DFT results

compound & system & functional & remark & result \\
\hline
atomic Si adsorbed on Si-terminated TaSi2(10-12) precovered with 7.9 Si per nm² & 1.53 nm² of surface per periodic cell & r²SCAN+rVV10//rev-vdW-DF2 & the same calculation in rev-vdW-DF2 missed its lab check on clean surfaces & ΔE$_{form}$ (ref. SiH$_4$(g) and H$_2$(g)) 0.09 eV; shift in adsorption energy vs. the clean surface (positive if weaker) 0.35 eV \\
HCO on CO-precovered Ir(111) (7.8 CO/nm²) & 1.03 nm² of surface per periodic cell & rev-vdW-DF2 & this method missed its lab check on clean surfaces; the layer rearranges into a higher form than its reference, and a lower one may exist & formation energy relative to CH$_4$(g), H$_2$O(g) and H$_2$(g) 1.47 eV; shift in adsorption energy vs. the clean surface (positive if weaker) 0.33 eV \\
CH2C(CH2)NCHC adsorbed on Si-terminated NiSi2(111) precovered with 15.6 Si per nm² & 1.15 nm² cell & optB88-vdW//rev-vdW-DF2 & the same calculation in rev-vdW-DF2 missed its lab check on clean surfaces; the surface itself rearranges & formation energy relative to CH$_4$(g), NH$_3$(g) and H$_2$(g) 6.39 eV; shift in adsorption energy vs. the clean surface (positive if weaker) 0.42 eV \\
CH$_2$CH$_2$OH on O-precovered Mo(110) (10.7 O/nm²) & 1.12 nm² of surface per periodic cell & rev-vdW-DF2 & this method missed its lab check on clean surfaces; the layer rearranges into a lower form than its reference; the layer has a lower arrangement that the search missed & formation energy relative to CH$_4$(g), H$_2$O(g) and H$_2$(g) 1.02 eV; shift in adsorption energy vs. the clean surface (positive if weaker) 0.12 eV \\
adsorbed P atom on Cu(111) & - & r²SCAN+rVV10//rev-vdW-DF2 & the same calculation in rev-vdW-DF2 missed its lab check & ΔE$_{form}$ (ref. PH$_3$(g) and H$_2$(g)) -0.63 eV \\
Sb on Si's site near the interface of SiO2 on Si(001) (model 3) & 1.2 Å into the amorphous SiO2 from interface 2, at a site bonded to 4 O, Fermi level at the VBM of Si, against rhombohedral Sb and Si & HSE06 & one site in one model; includes a wider rearrangement of the stack; not converged with the cell's size; not checked against measurements & formation energy of the +1 charge state 4.86 eV; formation energy of the 0 charge state 5.34 eV \\
an O vacancy near the interface of Al2SiO5 on GaN(0001) & 1.5 Å into the amorphous Al2SiO5 from interface 2, the N face, (000-1), of GaN against Al2SiO5, at a site bonded to 2 Al + 1 Si, Fermi level at the VBM of GaN, against O2 molecules & r²SCAN & one site in one model; not checked against measurements & formation energy of the +1 charge state 4.30 eV; formation energy of the 0 charge state 5.90 eV \\
surface-bound CH$_2$CHC on aluminum-terminated Ni$_2$Al$_3$(10$\bar{1}$1) & - & rev-vdW-DF2 & this method missed its lab check & ΔE$_{form}$ (ref. CH$_4$(g) and H$_2$(g)) 2.66 eV \\